{"compound": "Ba3O(021) surface", "space_group": "Cmme", "system": "Ba termination above Ba and Ba", "method": "r²SCAN+rVV10", "E_vac − E_F [eV]": 2.47}
{"compound": "Be2MgTe3", "space_group": "Cc", "system": "Pr_{Mg} center", "method": "r²SCAN+rVV10 with HSE06 band edges", "remark": "further charges may be stable", "zero-phonon line energy E_ZPL for capture of a hole by the defect with charge 0 [eV]": 1.94, "relaxation energy for hole capture in charge state 0 [eV]": 0.40, "mean phonon energy of the q → q + 1 hole-capture transition with q = 0 [meV]": 32, "classical hole capture barrier from the configuration coordinate diagram (initial charge 0) [eV]": 1.45, "emission maximum assuming radiative hole capture by a center of charge 0 [eV]": 1.53, "full width at half maximum of the emission band at 300 K for hole capture at charge 0 [eV]": 0.36}
{"compound": "PrCsS2", "space_group": "R-3m", "system": "F_{S} center", "method": "HSE06 hybrid DFT", "remark": "further charges may be stable; 4f levels left out", "(+1/0) thermodynamic transition level above the valence band edge [eV]": 2.96, "donor ionization energy (+1/0) [eV]": 0.04}
{"compound": "Y3NbO7", "space_group": "P-1", "system": "(-112) surface, ending in O over O and O", "method": "r2SCAN meta-GGA", "O surface-atom displacement along the outward normal, referenced to the slab center [angstrom]": -0.13}